Simulation summary

Calculations on Pt2B (Pnnm) with PET-OMat-S (machine-learned potential) yield a bulk modulus of 226 GPa.

With MACE-MPA-0 (machine-learned potential), we obtain for Y3Co2Sn3 (C2/m, no. 12) a bulk modulus of 73 GPa.

Calculations on GdBiO3 (Cm) with DFT (PBEsol) yield a bulk modulus of 60 GPa.

Calculations on VRu2Zn (P4/mmm, no. 123) with PET-MAD-S 1.6 (machine-learned potential) yield a bulk modulus of 194 GPa.

With HSE06 hybrid DFT, we obtain for Ni3CuAl6 (P3m1, no. 156) a bulk modulus of 134 GPa.

With PET-MAD-S 1.6 (machine-learned potential), we obtain for LiSrZnF6 (P312, no. 149) a bulk modulus of 57 GPa.

Calculations on NiAl5 (P-3m1, no. 164) with MACE-MPA-0 (machine-learned potential) yield a bulk modulus of 91 GPa.

With DFT (PBEsol), we obtain for Ir2Rh3 (P21/m) a bulk modulus of 333 GPa.

Calculations on Ti5Ru6Sb (Immm, no. 71) with SevenNet-l3i5 (machine-learned potential) yield a bulk modulus of 242 GPa.

Calculations on Y5PdIn4 (P4/mmm, no. 123) with PET-OMAD-S (machine-learned potential) yield a bulk modulus of 63 GPa.

With MACE-MPA-0 (machine-learned potential), we obtain for MnPd4Ni4 (I4/mmm) a bulk modulus of 165 GPa.

Calculations on TiVGe (I4/mmm, no. 139) with DFT (PBEsol) yield a bulk modulus of 163 GPa.

Calculations on YGa2 (P6/mmm, no. 191) with SevenNet-0 (machine-learned potential) yield a bulk modulus of 76 GPa.

With DFT (PBEsol), we obtain for Cu2HgGeSe2Te2 (Fmm2, no. 42) a bulk modulus of 59 GPa.

With MACE-MPA-0 (machine-learned potential), we obtain for Ba2Mg3Pt2 (C2/m, no. 12) a bulk modulus of 39 GPa.

Calculations on Na3Sr3AsSb2 (P-62m, no. 189) with PET-MAD-S 1.6 (machine-learned potential) yield a bulk modulus of 31 GPa.